First-principles data

compound & case & functional & remark & C_Q(¹¹⁵In) [MHz] & quadrupole asymmetry parameter η \\
\hline
amorphous InGaZnO4 with a low mass density of 4.75 g cm⁻³ & In atom (neighbours O at 2.08, 2.15, 2.18, 2.27 and 2.34 Å; H at 1.88 Å; nearest metal Ga at 2.97 Å; 1.88 Å from the defect) at interstitial H (charge -1; as H on metal; nearest metals In at 1.9 Å, In at 2.1 Å, In at 2.8 Å, In at 2.8 Å and Zn at 2.9 Å) & HSE06 on r2SCAN geometries & such values missed their lab check, which had only other elements; a learned potential made the glass; the structure isn't a minimum in HSE06; usually not the lowest form at this charge & -118 & 0.69 \\